Computed values

We ran r²SCAN+rVV10 on the reaction HfCl4 → HfCl3* + Cl* (dissociative adsorption) on bare GaN(10-10) (0.99 nm² cell) and found that its Hf-N distance at the transition state (a bond that the reaction forms) is 2.14 Å, its Cl-Ga distance at the transition state (a bond that the reaction forms) is 2.18 Å, its Hf-Cl distance at the transition state (a bond that the reaction breaks) is 3.45 Å and its lower bound on the transition state's imaginary frequency is 50 cm-1.
When the reaction O-HfBr3* + NH3 → O-HfBr2(NH2)* + HBr (co-reactant's ligand exchange; following O-H* + HfBr4 → O-HfBr3* + HBr; the grafted Hf is bonded to one O and one OH of the surface) on α-cristobalite SiO2(101) surface with a single-silanol density of 4.9 nm⁻² (lateral cell area of 1.63 nm²) is calculated with r²SCAN+rVV10, the Hf-N distance at the transition state (a bond that the reaction forms) is 2.11 Å, the H-O distance at the transition state (a bond that the reaction forms) is 1.09 Å, the H-Br distance at the transition state (a bond that the reaction forms) is 1.53 Å, the N-H distance at the transition state (a bond that the reaction breaks) is 1.48 Å, the O-H distance at the transition state (a bond that the reaction breaks) is 1.52 Å and the Hf-Br distance at the transition state (a bond that the reaction breaks) is 4.23 Å.